First-principles data

Calculations on a neutral Ta vacancy in MoTaS3Se in P3m1 (24-atom supercell, referenced to the pure elements) with PBE+D3(BJ) yield a ΔEf of 4.14 eV.